triclinic potassium cadmium antimonide K11Cd2Sb5 in P-1 by r²SCAN+rVV10 -> hole effective mass at 25° from [111] 7.3 m_0, hole effective mass at 17° from [1−11] 8.4 m_0, hole effective mass at 11° from [10−1] 22 m_0
C12H22N4 in P-1 by r²SCAN+rVV10 -> hole mass 2° off the a-axis 1.2 m_0, m_h* (5° from c*) 32 m_0, effective mass of holes at 2° to the ac-plane normal 39 m_0